Simulation summary

rhombohedral Y2Al2Se [R-3m]; r2SCAN+SOC; ΔE_f: -1.1 eV/atom
Ag2AlSn [P4/mmm]; MACE-MPA-0 (machine-learned potential); ΔE_f: 0.1 eV/atom
orthorhombic FeCo5Al3Si3 [Imm2]; DFT-r2SCAN (remark: doubtful); ΔE_f: -0.5 eV/atom
monoclinic Bi4Te4SeS [P2/m]; DFT (LDA); ΔE_f: -0.3 eV/atom
tetragonal ordered Sn0.5Ge0.25Si0.25 [P-4m2]; DFT (LDA); ΔE_f: 0.1 eV/atom
hexagonal Cu3Al [P6_3/mmc]; AM05 (remark: doubtful: it includes the strain energy of another functional's geometry); ΔE_f: -0.2 eV/atom; vs experimental value: Cu3Al (phase not stated): formation enthalpy -16.8 kcal/mol (298 K)
cubic Fe7Ga [Fm-3m]; DFT (LDA) (remark: doubtful: it includes the strain energy of another functional's geometry); ΔE_f: 0.1 eV/atom
trigonal Sc3Rh2 [P-3m1]; PET-OMat-S (machine-learned potential); ΔE_f: -0.8 eV/atom
TiMo2Nb3C3 [R3]; MACE-MPA-0 (machine-learned potential); ΔE_f: -0.4 eV/atom
TiZrS3Se [Cm]; optB86b-vdW (remark: doubtful: it includes the strain energy of another functional's geometry); ΔE_f: -1.5 eV/atom
tetragonal TaMoRu4Rh2 [P4/mmm]; DFT-HSE06 (remark: doubtful: it includes the strain energy of another functional's geometry); ΔE_f: -0.3 eV/atom
BaPdAs [P-6m2]; DFT-PBEsol; ΔE_f: -0.9 eV/atom